Crystal & Space group & Case & Functional & Remark & Result & measured \\
\hline
Cr12Ga2Sn & I4/m & - & OFR2 & doubtful: it includes the strain energy of another functional's geometry & mixing energy relative to Cr$_{4}$Sn and Cr$_{4}$Ga in the I4/m structure 1.819 meV atom⁻¹ & - \\
trigonal Pd$_{2}$LaBaSb$_{2}$ & No. 164 & neutral antisite Ba on the La sublattice (Ba$_\text{La}$), cell size N$_{atoms}$ = 24 & r2SCAN & doubtful & D(E) averaged from about 0.4 eV below to about 0.4 eV above E$_{F}$ 0.437 states/eV per atom & - \\
hexagonal InGaO3 & P63/mmc & Cr substituting for Ga, 1 in 6 & HSE06 & doubtful & calculated largest gap near E$_{F}$ 1.451 eV; calculated energy gap between occupied and unoccupied states 1.451 eV & undoped InGaO3 (β-Ga2O3 type, C2/m): band gap = 3.3 eV (approximate) \\
Sn2GeSi & P21/m & (001) surface, 14.0 Å film, hydrogen-capped & r2SCAN & - & z$_{max}$ − z$_{min}$ of the non-H nuclei in the slab 11.32 angstrom; shortest distance between non-H atoms 2.389 angstrom & - \\
cubic Nb$_{2}$F$_{5}$ & No. 229 & neutral interstitial Nb (Nb$_\text{i}$), 42-atom cell, Nb-rich growth conditions & r2SCAN & - & E$_{f}$ 2.3 eV & - \\
trigonal BiSeBr & No. 156 & sheet, 1L nanosheet & sX-LDA & - & m$_{e}$* 0.22 m_e & - \\
monoclinic PdLa$_{2}$Ge$_{2}$ (010) surface & No. 12 & 4.4 Å slab & r2SCAN & - & D(E) averaged from about 0.2 eV below to about 0.2 eV above E$_{F}$ 0.526 states/eV per atom & - \\
hexagonal Ru$_{3}$Sc$_{3}$Ge$_{2}$Si & No. 189 & - & r2SCAN & - & formation energy from the elements -1.0 eV atom⁻¹ & - \\
tetragonal YLa$_{2}$Sb$_{3}$O$_{8}$I$_{2}$ & No. 107 & - & HSE06 & - & mass per unit volume 6.291 g/cm³; average distance from each atom to its closest neighbor 2.357 angstrom; a-axis length 5.520 angstrom; lattice parameter c 19.30 angstrom; average nearest-neighbor distance around Y (CN = 4) 2.255 angstrom; average nearest-neighbor distance around Sb (CN = 4) 2.156 angstrom & - \\
tetragonal Ni$_{2}$ZnSe$_{4}$ & No. 141 & neutral Zn-site vacancy (V$_\text{Zn}$), 28-atom simulation cell, with respect to the elemental phases & r²SCAN+rVV10 & - & E$_{f}$ 1.2 eV & - \\
Cs3RbNa2As2 & P3m1 & (11-20) surface, 10.8 Å film & MS-B86bl & - & calculated direct band gap 0.461 eV & - \\
orthorhombic GaHg$_{2}$AgSe$_{4}$ & No. 40 & - & PBEsol & - & formation energy from the elements -0.3 eV atom⁻¹ & - \\